Relaxed structures from a DFT study of the aqueous cleavage of the Si-C bond of Si(OH)3-CH3 (a cluster model of a low-k organosilicate) by acid hydrolysis with H3O⁺; no further explicit waters

They can include metastable forms and fragments. Learned potentials proposed many of the starting structures.

The reactants' complex (1 C, 9 H, 4 O and 1 Si atoms, charge +1, singlet), relaxed in B3LYP-D4 in a continuum of water:
15
pbc="F F F"
O 0.895 -0.265 -0.531
Si -0.077 0.572 0.554
O -1.512 0.401 -0.224
O 0.414 2.132 0.654
C 0.001 -0.145 2.242
O 0.268 -1.369 -2.646
H 1.851 -0.333 -0.373
H -2.31 0.791 0.163
H 0.421 2.688 -0.142
H -0.677 0.397 2.921
H 1.023 -0.071 2.647
H -0.294 -1.205 2.226
H -0.456 -2.006 -2.485
H -0.066 -0.707 -3.283
H 0.521 -0.879 -1.723

The products' complex (1 C, 9 H, 4 O and 1 Si atoms, charge +1, singlet), relaxed in B3LYP-D4 in a continuum of water:
15
pbc="F F F"
O -0.096 -1.07 -2.805
Si -0.265 -0.431 -1.345
O 0.146 1.112 -1.495
O -1.554 -0.789 -0.459
C 0.142 1.158 2.154
O 0.925 -1.281 -0.372
H -0.307 -2 -2.986
H 0.094 1.729 -0.747
H -2.374 -0.271 -0.488
H -0.733 1.556 1.619
H 0.013 0.076 2.309
H 0.237 1.66 3.127
H 1.049 1.338 1.558
H 1.839 -1.458 -0.678
H 0.884 -1.331 0.607

An intermediate (1 C, 9 H, 4 O and 1 Si atoms, charge +1, singlet), relaxed in B3LYP-D4 in a continuum of water:
15
pbc="F F F"
O 1.059 -1.6 0.927
Si 1.141 -0.075 0.49
O 0.935 0.475 -0.96
O 2.173 0.669 1.446
C -1.155 0.542 1.22
O -0.622 -0.317 -2.772
H 0.526 -2.264 0.457
H -0.612 -1.282 -2.884
H 2.433 1.598 1.315
H -1.713 0.247 2.12
H -1.534 1.458 0.755
H -1.211 -0.29 0.504
H 0.284 0.123 -1.691
H -0.155 0.809 1.65
H -1.547 -0.093 -2.575
